With DFT-LDA, we obtain for a neutral Ga interstitial in Sr2Au3Ga6 in P31m (33-atom cell, from the pure elements) (remark: doubtful: it includes the strain energy of another functional's geometry) an energy of formation of 0.5 eV.

With HSE12s, we obtain for a (100)-oriented surface of orthorhombic Zr5In in Cmmm (t_film = 6.6 Å) a computed band-gap energy of 0.0 eV.

With PET-OMat-S (machine-learned potential), we obtain for a Nb_{Hf} center in trigonal Hf2TiS2Se4 in P-3m1 (sublattice concentration 1/8) (remark: doubtful: it includes the strain energy of another functional's geometry) a substitution energy E_sub of 1.7 eV.

With HSE06 hybrid DFT, we obtain for a (100)-oriented surface of tetragonal SrRh2Sn2 in I4/mmm (t_film = 8.8 Å) a near-Fermi-level density of states (DOS, window half-width ≈ 0.2 eV) of 0.374 states/eV per atom.